Calculated properties

Crystal & Case & Functional & Remark & Result \\
\hline
aqueous cleavage of the Si-O bond of Si(OH)-O at a corner of the prism Si6O9, on the edge between its two triangles, whose other corners bear H (a cluster model of SiO2) by water (helped by H3PO4) & 3 additional explicit H₂O, etchant at 1 mol L⁻¹, associative reaction path & r²SCAN-D4/SMD//B3LYP-D4 & this method missed its lab check; the change with temperature is unreliable & log10 of the per-bond transition state theory rate in s⁻¹ at 80 °C in 1 M etchant -1.8; log10 of the per-bond transition state theory rate in s⁻¹ at 160 °C in 1 M etchant -1.3 \\
bixbyite In2O3 & substitutional Sn on the In site, charge +1, on the In site with 6 O at 2.18 Å, atom: In with 6 O at 2.12 to 2.27 Å, 3.4 Å from the defect & r2SCAN & - & ground-state Bader charge of In 1.93 e; Bader charge difference Δq of In (defective minus pristine crystal) 0.00 e \\
aqueous cleavage of the Si-H bond of Si(OSiH3)3-H (a cluster model of silicon's native oxide) by water & +3 explicit H2O, pure H2O, associative & PBE0-D3(BJ)/SMD//B3LYP-D4 & this method missed its lab check & Gibbs free energy barrier at 25 °C (largest rise from the reactants or any preceding minimum) 102.8 kJ/mol; log10 of the per-bond transition state theory rate in s⁻¹ at 25 °C in pure H2O -5.2 \\
SiI4 on α-cristobalite SiO2(101) with 4.9 single silanols per nm² & not dissociated, surface concentration 0.61E14 cm-2 & ωB97M-V//r²SCAN+rVV10 & the same calculation in r2SCAN+rVV10 missed its lab check & binding energy to the surface (negative if bound) -0.69 eV \\